Calculated properties

A Zn atom (neighbours O at 1.97, 1.99 and 2.02 Å; H at 1.63 Å; nearest metal Zn at 2.77 Å; 1.63 Å from the defect) at interstitial H (charge -1; as H on metal; nearest metals Zn at 1.6 Å, Zn at 1.7 Å, In at 2.3 Å, Ga at 3.3 Å and Zn at 3.5 Å) in amorphous InGaZnO4 of low density (5.53 g/cm³) was studied in HSE06 ΔSCF on r2SCAN geometries (remark: not checked against measurements; a learned potential made the glass; usually not the lowest form at this charge; without the cell's charged background, about 0.2 eV higher per unit of positive charge), where its core-level Zn 2p binding-energy shift (relative to its element's mean in the defect-free film) equals 0.07 eV.